NiRuScSi2 (space group I-4m2) was studied in PBEsol (remark: without LO-TO splitting), where its top optical phonon equals 504 cm⁻¹.

scheelite lutetium orthoniobate was studied in MACE-MPA-0 (machine-learned potential) (remark: without LO-TO splitting), where its top optical phonon equals 774 cm⁻¹.

Zr4Mg3 (space group P6_3/m) was studied in PET-OMAD-S (machine-learned potential) (remark: without LO-TO splitting), where its top optical phonon equals 269 cm⁻¹.

Ni3Fe7 (space group C2/m) was studied in EAM (force field) (remark: without LO-TO splitting), where its top optical phonon equals 288 cm⁻¹.

Within PBEsol, Ga3Rh4Sc (space group R-3m) (remark: without LO-TO splitting) is found to have a top optical phonon of 270 cm⁻¹.

PdCoY4 (space group C2/c) was studied in PBEsol (remark: without LO-TO splitting), where its top optical phonon equals 187 cm⁻¹.

MgTi3O6 (space group R-3) was studied in SevenNet-l3i5 (machine-learned potential) (remark: without LO-TO splitting), where its top optical phonon equals 472 cm⁻¹.

Within PET-OMat-S (machine-learned potential), AlCu2Co (space group R3m) (remark: without LO-TO splitting) is found to have a top optical phonon of 326 cm⁻¹.